{"formula": "Ta2RuNiSi2", "sg": "R3m", "case": "(11-20) surface, 8.1 Å film", "xc": "hybrid DFT (HSE06)", "remark": "doubtful: it includes the strain energy of another functional's geometry", "surface energy [J/m²]": 2.69}
{"formula": "monoclinic Sc10Sb3As5Se2", "sg": "Pm", "xc": "DFT (PBEsol)", "density of states within about 0.4 eV of the Fermi level [states/eV per atom]": 0.293, "energy of mixing from Sc5Sb4Se and Sc5As4Se in the I4/m structure [meV/atom]": 24.56}
{"formula": "tetragonal HgZn2SSe2", "sg": "I-4m2", "case": "(100) surface plane, slab thickness = 8.0 Å", "xc": "DFT (PBEsol)", "electron affinity [eV]": 4.32}
{"formula": "monoclinic MnPdO4", "sg": "C2/m", "case": "2D slab, 2-layer-thick film", "xc": "hybrid DFT (HSE06)", "remark": "not the ground state", "electron affinity [eV]": 6.20}
{"formula": "trigonal Sc2AuGa3", "sg": "P3m1", "case": "(11-20) surface plane, slab thickness = 10.8 Å", "xc": "r2SCAN+SOC", "remark": "doubtful: it includes the strain energy of another functional's geometry", "surface energy [J/m²]": 1.49}
{"formula": "monoclinic PdAuAg4", "sg": "C2/m", "case": "(100) surface plane, slab thickness = 17.0 Å", "xc": "AM05", "calculated band gap [eV]": 0.00}
{"formula": "hexagonal ZrCoZn", "sg": "P-62m", "case": "(10-10) surface plane, slab thickness = 11.7 Å", "xc": "DFT (PBEsol)", "work function [eV]": 3.74}
{"formula": "rhombohedral Nb3N2", "sg": "R-3c", "case": "(10-11) surface plane, slab thickness = 4.3 Å", "xc": "DFT (r2SCAN)", "calculated band gap [eV]": 0.00}